Simulation summary

PtPd6Ag2 (space group C2/m), (100) surface, 4.1 Å film by PBEsol+DMFT -> largest lasting moment of a d shell in the paramagnet 0.116 μB, largest instantaneous moment of a d shell 0.685 μB, mass enhancement of the quasiparticles 1.139
hexagonal Nb$_{3}$TiS$_{6}$ (space group P6$_{3}$22), manganese incorporated on the titanium sublattice (Mn$_{Ti}$), 1 out of 4 by PBEsol+DMFT -> largest lasting moment of a d shell in the paramagnet 4.138 μB, largest instantaneous moment of a d shell 4.218 μB